First-principles data

CH$_3$OH* dissociation into CH$_3$* and OH* on Ir(111) with 2.9 preadsorbed CH$_2$CHCH$_2$ per nm², surface cell area 1.03 nm²; harmonic transition-state theory on RPBE//rev-vdW-DF2 (remark: the program warned about an electronic state; a lower path, on which other bonds change too, may exist); lg(k$_{rev}$/s⁻¹) at 300 °C, site-normalised, unit coverages -3.2; log10 of the unblocked reaction probability per gas-surface encounter at 300 °C (no blocking by the layer) -25.5
unsupported (010) nanosheet comprising 6 cationic layers of orthorhombic Pbcn-Hf$_{0.5}$Zr$_{0.5}$O$_2$, indexed using lattice parameters 4.9, 5.7 and 5.2 Å, alternating planes of hafnium and zirconium, uptake of 1 H$_2$O per 26 Å² cell on each face; one-shot HSE06 on r2SCAN+rVV10 orbitals and geometries (remark: the same calculation in r2SCAN+rVV10 missed its lab check; the bare film is only metastable; it may have no barrier to the lower form; only metastable); E$_{ads}$ per H$_2$O on the clean slab (negative if exothermic) -1.161 eV
diamond cubic Si in Fd-3m, interstitial Mg, charge +1, spin 1/2, about Td symmetry, nucleus: Si with 4 Si at 2.35 to 2.36 Å, 9.74 Å from the atom with the most spin, mean of 12 alike; PBEsol on HSE06 geometries (remark: probably depends on the cell's size; sensitive to the k-mesh; the isotropic part lacks core polarization); isotropic hyperfine constant a(²⁹Si) -3.62 MHz; axial component b of the ²⁹Si hyperfine tensor (A∥ = a + 2b) -0.23 MHz
O$_2$Ru in P4$_2$/mnm, bound F–vacancy pair, with the vacancy on the Ru site,, F surrounded by 2 Ru and 2 O, with matrix O pushed off the regular sites; PBEsol on rescaled r2SCAN geometries (remark: not checked against measurements; run without spin, though r2SCAN would give the crystal moments); ZPE-uncorrected E$_{bind}$(F_i–vacancy) with attraction taken as positive 1.88 eV; vacancy trap binding energy for the fluorine interstitial (attraction positive, r2SCAN ZPVE included) 1.89 eV
amorphous Ga-Zn-O with Ga:Zn = 1:2, O atom (bonded to 1 Ga and 2 Zn at 1.81 to 1.93 Å) (the higher in coupling of 2 such), quenched structure 7, no defects; LAK on r2SCAN geometries (remark: such values missed their lab check; a learned potential made the glass); ¹⁷O quadrupole coupling constant (C_Q) 4.52 MHz
amorphous In-Ga oxide (In:Ga = 2:1), O atom (bonded to 3 In and 1 Ga at 2.07 to 2.30 Å), defect-free, quenched sample 5; r2SCAN with semicore states (remark: such values missed their lab check; a learned potential made the glass); ¹⁷O quadrupole coupling constant (C_Q) 2.72 MHz
amorphous In-Zn-O with In:Zn = 5:1, In atom (bonded to 6 O at 2.14 to 2.26 Å), quenched structure 7, no defects; LAK on r2SCAN geometries (remark: such values missed their lab check, which had only other elements; a learned potential made the glass); ¹¹⁵In nuclear quadrupole coupling constant (C_Q) 98 MHz
scandium-doped ZrO$_2$ in the polar Pca2_1 phase, Sc on 12.5% of cation sites with compensating V_O on 3.12% of O sites, (001) film, -2% epitaxial strain, one Zr$_{28}$Sc$_4$O$_{62}$ SQS supercell; DFT-PBEsol (remark: not checked against measurements; the polar phase is strongly distorted); unit-cell parameter a 5.114 Å; b 4.952 Å; lattice constant c 5.151 Å
gas-phase abstraction Cu(CH3NC(CH3)NCH3) + NH$_2$ → Cu(CH$_3$NC(CH$_3$)NCH$_2$) + NH$_3$, Me-amd: N,N'-dimethylacetamidinate; transition-state theory with Eckart tunneling on ωB97M-V//ωB97X-D3(BJ) (remark: not checked against measurements; in ωB97M-V at 300 °C it's limited by collisions, so only an upper bound; overstated, as the saddle lies below the reactants; the pair may be trapped as a complex); log₁₀[k$_∞$(100 °C)/(cm³ molec⁻¹ s⁻¹)] -9.2; log₁₀[k$_∞$(200 °C)/(cm³ molec⁻¹ s⁻¹)] -9.2; log₁₀[k$_∞$(300 °C)/(cm³ molec⁻¹ s⁻¹)] -9.1; log₁₀[k$_∞$(400 °C)/(cm³ molec⁻¹ s⁻¹)] -9.1
amorphous In-Ga-Zn oxide (In:Ga:Zn = 1:3:2), O atom (neighbours Zn at 1.91 Å (which has 4 O), Zn at 1.94 Å (4 O), Zn at 1.97 Å (4 O), Zn at 2.01 Å (5 O)), defect-free, quenched sample 5, 1 eV broadening, energy scale calibrated to ZnO's measured peak; r2SCAN with half a core hole (remark: such values missed their lab check; a learned potential made the glass); leading-edge position of the O K-edge XAS at σ$_{abs}$ = 0.25 Mb 532.04 eV; center of gravity of the O K-edge absorption from 528 to 548 eV 539.35 eV; E$_{peak}$ (O K-edge XAS, peak 1 of 4) 534.9 eV; photon energy of O K-edge absorption peak 2 of 4 536.9 eV; oxygen K-edge NEXAFS peak position (3rd peak out of 4) 540.1 eV; photon energy of the 4th of 4 absorption maxima at the oxygen K edge 542.0 eV
ordered Sc$_{0.125}$Al$_{0.875}$N in Cm, silver atom occupying an aluminum lattice site (AgAl), alloy with ordered site occupancy, 2a crystallographic site with 4 adjacent nitrogen atoms, 1.91 Å away on average; DD-RSH-CAM (remark: less sure for a partly filled d or f shell; the carriers may be the host's own; a charge may not be stable); (4+/+) thermodynamic transition level above the valence band edge 0.86 eV; (4+/+) thermodynamic transition level below the conduction band edge 5.15 eV
Rh in Fm$\bar{3}$m, cleavage along a (111) plane doped with Bi at Rh sites, Γ_Bi = 4.0 nm⁻² (1 per 4 primitive 2D cells), cell charge q = 0, cleaved between atomic planes spaced by 2.19 Å; r2SCAN+rVV10 on r2SCAN geometries (remark: not checked against measurements); relaxed W$_{sep}$ (total for the two surfaces) 3.75 J/m²
amorphous Ga-Zn-O with Ga:Zn = 5:1, O atom (bonded to 3 Ga; 3.04 Å from the defect) at interstitial H (charge -1; as a hydroxyl; nearest metals Ga at 2.3 Å, Ga at 2.6 Å, Ga at 2.7 Å, Zn at 3.0 Å and Ga at 3.2 Å); LAK on r2SCAN geometries (remark: such values missed their lab check; a learned potential made the glass; metals trap two of the electrons; includes a lasting rearrangement of the glass; the sign means little, as η is near 1); ¹⁷O quadrupole coupling constant (C_Q) -3.84 MHz
AlN (wurtzite), In content 4.17% and Lu content 4.17% of cation sites, cell relaxed to zero stress, single Al$_{44}$In$_2$Lu$_2$N$_{48}$ SQS, lowest-energy polarization inversion path found with no imposed uniformity, 48 f.u.; HSE06 on r2SCAN+rVV10 geometries (remark: not checked against measurements); polarization switching barrier 81.1 meV per formula unit
gaseous Cr(CO)5(PF3)⁻, doublet, anion of: pentacarbonyl(trifluorophosphine)chromium; ωB97X-D3(BJ); max Hirshfeld ρ$_{spin}$ on one CO ligand 0.01; Hirshfeld spin population on the trifluorophosphine ligand 0.85
AlRu in Pm$\bar{3}$m, osmium atom occupying an aluminum lattice site (OsAl); optB86b-vdW on r2SCAN geometries (remark: not checked against measurements); solution energy of Os relative to bulk Os and bulk Al 2.10 eV
interstitial O near the interface of SiO2 on Si(001) (model 3), 2.4 Å into the amorphous SiO2 from interface 1, bonded to 2 Si at charge 0, bonded to 2 Si at charge -2; DFT-HSE06 (remark: one site in one model; shallow levels aren't counted; the defect moves or rebonds away from this site; its depth differs with its charge); ground-state charge state in the p-type limit (E$_F$ at the Si VBM) 0.00 e; thermodynamically stable charge state for E$_F$ at the Si CBM -2 e
a-Si$_3$N$_4$ with 4.3 NH$_2$/nm² and 4.3 NH/nm², etch step (*N)3SiF + HCl(g) → (*N)2SiClF + *NH (HCl breaking the Si-N back bond), cleavage of the 1.74 Å bond of the Si initially coordinated by F at 1.61 Å and N at 1.74, 1.74 and 1.75 Å, cell area 1.16 nm²; HSE06-D3(BJ)//r2SCAN+rVV10 (remark: not checked against measurements; its edge-sharing tetrahedra may be unusually reactive; one patch of a glass that a learned potential made; one site of one small amorphous model; the surface is metastable, as it has a lower form); product energy relative to the separated reactants -0.50 eV
amorphous In-Ga oxide (In:Ga = 3:1), In atom (neighbours O at 2.07, 2.11, 2.12 and 2.14 Å; H at 1.88 Å; nearest metal Ga at 3.04 Å; 1.88 Å from the defect) at an O vacancy holding one H (charge +1; as H on metal; the missing O was bonded to 4 In; nearest metals In at 2.0 Å, In at 2.2 Å, In at 2.4 Å, In at 2.6 Å and In at 3.3 Å); DFT-r2SCAN (remark: such values missed their lab check, which had only other elements; a learned potential made the glass; the sign means little, as η is near 1); ¹¹⁵In nuclear quadrupole coupling constant (C_Q) -238 MHz; quadrupolar asymmetry parameter η$_Q$ 0.91
subsurface interstitial F under the Cu(111) surface, the most weakly bound atom of an adsorbed layer of 5.9 F atoms/nm² (3 per cell), with the others left on the surface, most stable site 2.15 to 4.3 Å deep; BEEF-vdW on rescaled rev-vdW-DF2 geometries (remark: the same calculation in rev-vdW-DF2 missed its lab check on pure metals; a host atom moved far off its site; metastable, as a structure with a displaced host atom lies lower); E − E(F on surface) 2.49 eV
bare, distorted (100) surface of cubic TaN, surface Ta atom (bonded to 5 N, and to O of the adsorbate; 0.6 Å below the adsorbate-free surface's top heavy atom; one of 2 alike) beside intact adsorbed EtCOOH, areal coverage of 0.65 per square nanometer; RPBE ΔSCF on r2SCAN+rVV10 geometries (remark: its lab check passed, but had no case like this; the thin slab distorts; the surface is metastable, as it has a lower form; the slab is probably too thin, so it may be 0.4 eV off; at best metastable, as a reacted form is lower); tantalum 4f7/2 core-electron binding energy shift (ΔCEBE) from the same level in the substrate -0.16 eV
InAl3As4 in P-43m, Sr on Al's site, an ordered alloy; r2SCAN with HSE06 band edges + a polaron self-interaction correction (remark: such peaks were too low in GaN; this method missed its lab check on levels); luminescence peak if a centre of charge 0 captures an electron radiatively 1.31 eV
gas-phase abstraction Ru(EtCp)(dmpd) + F → Ru(cyclo[C(CHCH3)CHCHCHCH])(dmpd) + HF, dmpd: 2,4-dimethylpentadienyl; PBE0-D3(BJ)//ωB97X-D3(BJ) (remark: the same calculation in ωB97M-V missed its lab check on transition metals' reaction enthalpies); molar reaction enthalpy Δ$_r$H at T = 298 K -188.9 kJ/mol
dissociation of adsorbed Al(CH$_3$)$_2$BrCl into adsorbed Al(CH$_3$)BrCl and CH$_3$ on the Al-terminated (110) surface of D0₂₃ ZrAl$_3$; r2SCAN+rVV10//rev-vdW-DF2 (remark: this method puts whole depositions too far uphill); surface reaction energy ΔE, each adsorbate in its own cell -0.49 eV